Simulation summary

Calculations on ZnFeS2 in P3m1 with HSE06 yield a computed band gap of 2.88 eV.
Calculations on Ba₂Zn₂TiN₄ in P4₂/mcm, #132 with HSE06 yield a computed band gap of 2.13 eV.
With r²SCAN+rVV10, we obtain for Tl2SiS3 in P-1 a computed band gap of 2.31 eV. Measurements on it find a band gap of 2.6 eV.
With HSE06, we obtain for ScCrO₃ in R3c, #161 a computed band gap of 4.63 eV.
With GGA-PBE, we obtain for K2LiSbS3 in Cc a computed band gap of 2.62 eV.
With r²SCAN, we obtain for Ba₃Pb₅ in Cmcm, #63 a computed band gap of 0.00 eV.
With HSE06, we obtain for Rb₃AuGe₄ in Pmmn, #59 a computed band gap of 1.29 eV.
With HSE06, we obtain for Sc3GaO6 in Pna21 a computed band gap of 5.89 eV.
Calculations on Cs₂Te in Pnma, #62 with r²SCAN yield a computed band gap of 2.30 eV. In the lab, it shows a band gap of 3.3 eV.
With r²SCAN, we obtain for KGd(CO3)2 in C2/c a computed band gap of 4.38 eV.
Calculations on 1:2 ordered perovskite Ba₃CaTa₂O₉ with r²SCAN yield a computed band gap of 3.86 eV.
With r²SCAN, we obtain for K₂AuAs in Cmcm, #63 a computed band gap of 1.23 eV.
With HSE06, we obtain for Ruddlesden-Popper Rb₂CdCl₄ a computed band gap of 4.56 eV.
With r²SCAN, we obtain for ordered W₀.₅Mo₀.₅Ru in Pmm2, #25 a computed band gap of 0.00 eV.
Calculations on BaSc2F8 in C2 with PBE0 yield a computed band gap of 9.71 eV.
Calculations on Mn₂FeAsO₆ in R3, #146 with r²SCAN+U yield a computed band gap of 1.61 eV.
With HSE06, we obtain for FrCaI₃ in P6₃/mmc, #194 a computed band gap of 4.35 eV.
With HSE06, we obtain for inverse spinel MgIn₂S₄ in Imma, #74 a computed band gap of 1.98 eV.
With GGA-PBE, we obtain for Y₄Bi₂Se₃ in P3̄m1, #164 a computed band gap of 0.00 eV.
With HSE06, we obtain for Al₂Se₃ in Cc, #9 a computed band gap of 2.90 eV. When it is measured, the band gap is 3.1 eV (α, monoclinic).
Calculations on RbBeAs in P2₁/m, #11 with r²SCAN+rVV10 yield a computed band gap of 1.65 eV.
Calculations on BaLaInO₄ in P2₁, #4 with HSE06 yield a computed band gap of 4.22 eV.
Calculations on Cs₅GdO₄ in I4̄, #82 with GGA-PBE yield a computed band gap of 1.23 eV.
With HSE06, we obtain for Lu₂H₂TeSe in Pmc2₁, #26 a computed band gap of 2.11 eV.